- TeO2(HO2)2(OH)2²⁻ ion in water solution, octahedral, singlet, ligand bound by 2 O, protonated at O ×2; ligand, in any protonation state: peroxide: B3LYP-D4/C-PCM with 12 explicit outer waters avg. d(Te–O_ligand) 2.115 Å, mean Te–O(oxido) bond length 1.891 Å, mean Te–O(hydroxo) distance 1.980 Å, number of H-bonds donated to outer-shell waters 2, no. of H-bonds accepted from outer H₂O 10